| formula | space group | case | method | remark | solution energy (without zero-point energy) [eV] | solution energy (with zero-point energy from r2SCAN) [eV] |
|---|---|---|---|---|---|---|
| tetragonal WSi2 | I4/mmm, no. 139 | H interstitial, lowest-energy site, H coordinated by 2 Si and 2 W, relative to gas-phase H2 | RPBE on rescaled r2SCAN geometries | not checked against measurements | 1.52 | 1.60 |